When a Mn interstitial defect (Mnᵢ) in diamond-cubic germanium is calculated with r2SCAN with HSE06 band edges (remark: a lower state may be missing; a charge may not be stable; this method missed its lab check), the highest stable defect charge state is 2 e.